{"formula": "DyLa2Cs3Se6", "sg": "C2/m", "xc": "r2SCAN+rVV10", "nearest-neighbour bond length d(Dy–Se) [Å]": 2.90, "nearest-neighbour bond length d(La–Se) [Å]": 3.02, "nearest-neighbour bond length d(Cs–Se) [Å]": 3.57}